cubic InPdGe (space group F-43m) was studied in DFT (r2SCAN), where its electrons per atom (filled shells, Ge 4s) equals 1.5, its band centre from the Fermi level (filled shells, Ge 4s) equals -8.28 eV, its electrons per atom (filled shells, Ge 4p) equals 2.6 and its band centre from the Fermi level (filled shells, Ge 4p) equals -3.31 eV.
monoclinic InMnTeO6 (space group Pc) was studied in r2SCAN+U, where its distance to the next valence band of its spin equals 0.80 eV.